{"compound": "Pt4CuAg2Au5", "space_group": "Amm2, No. 38", "method": "DFT-r2SCAN", "shear elastic modulus [GPa]": 40, "Young modulus [GPa]": 110}
{"compound": "La3IrO6", "space_group": "Ia-3, No. 206", "method": "DFT-HSE06", "mean atomic volume [Å^3/atom]": 16}
{"compound": "BeSiAs2", "space_group": "P-4m2", "method": "DFT-r2SCAN", "mean atomic volume [Å^3/atom]": 19}
{"compound": "Ga16As15I", "space_group": "P3m1, No. 156", "method": "r2SCANh", "magnetic moment per atom [Bohr magnetons per atom]": 0.0}
{"compound": "SrLaSc2O5F", "space_group": "Cmc21", "method": "DFT-r2SCAN", "heat of formation [eV atom⁻¹]": -3.8}
{"compound": "Y4Sc3S8", "space_group": "R-3m, No. 166", "method": "DFT-r2SCAN", "mean atomic volume [Å^3/atom]": 21}
{"compound": "Y5PdGe2", "space_group": "Cmcm", "method": "DFT-r2SCAN", "ρ [g cm⁻³]": 5.72, "E_hull (compound itself excluded from the hull) [meV/atom]": 27, "E_coh per atom [eV atom⁻¹]": 4.88, "electronic DOS g(E_F) [per eV per atom]": 0.35}
{"compound": "V2WCr2As4", "space_group": "C2/m", "method": "DFT-PBEsol", "shear elastic modulus [GPa]": 92, "Young modulus [GPa]": 229}
{"compound": "Th3Pt4", "space_group": "R-3, No. 148", "system": "(11-20)-oriented surface", "method": "DFT-r2SCAN", "workfunction [eV]": 3.5}
{"compound": "Hf3GaPb2B3", "space_group": "P321", "system": "(0001) surface", "method": "DFT-r2SCAN", "remark": "on (0001), O next to Ga, H to Pb", "dissociative adsorption barrier of gas-phase H2O (r2SCAN) [eV]": 0.50, "r²SCAN barrier height ΔE‡ for dissociating adsorbed H2O [eV]": 0.97, "H2O dissociation TS energy (r2SCAN) [eV]": 0.5, "r2SCAN final-state (FS) energy of H2O split into neighbouring adsorbates [eV]": 0.05}
{"compound": "GeVO4", "space_group": "I41md, No. 109", "system": "(100)-oriented surface", "method": "r2SCAN+U", "E_vac − E_VBM [eV]": 6.0}
{"compound": "K3Co2TaN4", "space_group": "P-1, No. 2", "method": "DFT-PBEsol", "calculated minimum direct band gap [eV]": 0.40}